First-principles data

formula	symmetry	case	theory	density of states within about 0.4 eV of the Fermi energy [states/eV per atom]
rhombohedral TiCoNiSi3	R3m, no. 160	Mo(Ti) defect, (0001) biaxial strain ε∥ = -1% (ordered-cell indexing), 1 of 4 sublattice sites	LAK	0.213
cubic perovskite BaNbO3	Pm-3m, no. 221	-	PW91	0.259